Simulation summary

r2SCAN+D3(BJ)-ATM run on As2BaGe (I-42d, no. 122), (110) face, 7.9 Å film finished: theoretical bandgap = 1.27 eV
r2SCAN+SOC run on IrRuSi2Sr (I-4m2, no. 119) finished: average volume per atom = 18.1 Å³ per atom
PBEsol run on Co2O7P2 (C2/m, no. 12) finished: theoretical bandgap = 0.00 eV
PBEsol run on AgGaTe3Zn (Cm, no. 8) finished: G_H = 19.40 GPa, aggregate Young's modulus Y (VRH) = 51.39 GPa, Poisson's ratio (Hill) = 0.324, polycrystalline longitudinal sound velocity = 3.549 km/s, S-wave velocity of the polycrystalline material = 1.810 km/s, Θ_D (elastic) = 196.0 K
HISS run on Rb2CoSe2 (Ibam), neutral Se vacancy, 30-atom cell (remark: not the ground state) finished: theoretical maximum bandgap in the neighbourhood of the Fermi energy = 1.866 eV, theoretical highest occupied to lowest unoccupied eigenvalue gap = 1.866 eV, total spin magnetic moment of the cell = 16 Bohr magnetons, largest local magnetic moment (spin contribution) = 2.641 Bohr magnetons
HSE06 run on TaW2Mo4 (I4mm), (110) surface, 8.9 Å film finished: theoretical bandgap = 0.00 eV
r²SCAN run on AuMgZn2 (I4/mmm, no. 139), Al_Zn defect, 1 in 16 finished: ΔE_sub = 0.31 eV
r²SCAN run on CsCuLa2Se4 (Cmcm, no. 63), P_Se defect (next to 1 Cu), 1 in 16 finished: lattice constant a = 4.328 Å, b = 15.18 Å, lattice parameter c = 14.84 Å, mean nearest-neighbor distance d_NN of the dopant site = 2.275 Å, ΔV/V (per-atom volumes) = -0.134 %
r²SCAN run on Cu2HgS3SeSn (Cm, no. 8) finished: energy of mixing ΔE_mix (reference states: Cu2HgSnSe4 and Cu2HgSnS4, both in space group I-42m) = 2.577 meV/atom
MACE-MPA-0 (machine-learned potential) run on SeSr6Te5 (C2/m, no. 12) finished: bulk modulus B_0 = 35 GPa
HSE06 run on HfSn4SSe9, sheet (remark: doubtful) finished: electron affinity (EA) = 5.39 eV
BEEF-vdW run on NbVCrCo (I4/mmm) finished: DOS within ~0.4 eV of E_F = 0.931 states/eV per atom, spin polarization around the Fermi energy = 26.19 %, largest local magnetic moment (spin contribution) = 1.022 Bohr magnetons, energy of mixing ΔE_mix (reference states: V2CrCo and Nb2CrCo, both in space group P4/mmm) = 33.11 meV/atom
HSE06 run on Ag3Pt2 (P2/m, no. 10), neutral C_i defect, 40-atom cell, Ag-rich (remark: doubtful: it includes the strain energy of another functional's geometry) finished: defect formation energy = 1.30 eV
HSE06 run on Ti5In2Sn (I4/mmm), (100) surface, 6.2 Å film finished: DOS within ~0.2 eV of E_F = 0.821 states/eV per atom
HSE06 run on RuPd5GeSi2 (Amm2) (remark: doubtful: it includes the strain energy of another functional's geometry) finished: ΔE_f = -0.68 eV atom⁻¹
r2SCAN+D3(BJ)+SOC run on Bi2F2OSr2Ti2 (Fmmm, no. 69), Sb_Bi defect, 1 in 8 (remark: doubtful: the cell may not be fully relaxed) finished: DOS within ~0.4 eV of E_F = 0.319 states/eV per atom
HISS run on Ni5AlSe2 (I4/mmm), sheet, 3 layers finished: theoretical bandgap = 0.00 eV
r²SCAN run on AsCuIn2Se2 (I-4m2, no. 119), (100) face, 8.4 Å film finished: nearest-neighbor distance averaged over all atoms = 2.503 Å, film thickness measured between the outermost atomic centers = 7.189 Å, minimum interatomic distance = 2.352 Å
HSEsol run on LiPoO2Br (P21/m), (010) surface, 6.1 Å film finished: theoretical minimum direct energy gap = 3.832 eV
PET-MAD-S 1.6 (machine-learned potential) run on Cl2FRb (Cm, no. 8), (010) face, 6.9 Å film finished: E_surf = 0.15 J/m^2
PET-OMat-S (machine-learned potential) run on Co5Ga6Ni (Cmmm, no. 65) finished: average volume per atom = 12.1 Å³ per atom
LDA run on Hf2NiGe2 (C2/m), (010) surface, 7.8 Å film finished: workfunction = 4.29 eV
r²SCAN run on BaO3Ti (C2221, no. 20), Na_Ba defect (site 2 of 2), 1 in 6 finished: ΔE_sub = 4.97 eV
MEAM (force field) run on Mn2Fe5Co (P3m1) finished: lowest ω_opt(Γ) (< 0 if imaginary) = 41.28 cm⁻¹